Simulation summary

According to RPBE//rev-vdW-DF2, nickel disilicide (Fm-3m) has a ΔHf(298 K), harmonic approximation of -0.321 eV per atom.
At the RPBE//rev-vdW-DF2 level, trimolybdenum phosphide (I-42m) (remark: not checked against measurements) shows a ΔfH at T = 298 K, harmonic, referenced to Mo(s) + black P of -0.350 eV per atom.
At the RPBE//rev-vdW-DF2 level, MnP-type NiSi (Pnma) shows a ΔHf(298 K), harmonic approximation of -0.469 eV per atom.
At the rev-vdW-DF2 level, Co3O4 (Fd-3m) (remark: not checked against measurements; open d shells are described poorly without a U) shows a heat of formation at 298 K from solid cobalt and O2 gas at 1 bar, with harmonic phonons of -1.155 eV per atom.
According to rev-vdW-DF2, Ta3B2 (P4/mbm) (remark: not checked against measurements) has a ΔHf(298 K), harmonic approximation of -0.691 eV per atom.
According to RPBE//rev-vdW-DF2, Ir2Si (Pnma) has a ΔHf(298 K), harmonic approximation of -0.455 eV per atom.
At the rev-vdW-DF2 level, epsilon-titanium dihydride (I4/mmm) (remark: not checked against measurements) shows a heat of formation at 298 K from solid titanium and H2 gas at 1 bar, with harmonic phonons of -0.487 eV per atom.
According to RPBE//rev-vdW-DF2, nickel monoboride (Cmcm) (remark: not checked against measurements) has a ΔHf(298 K), harmonic approximation of -0.239 eV per atom.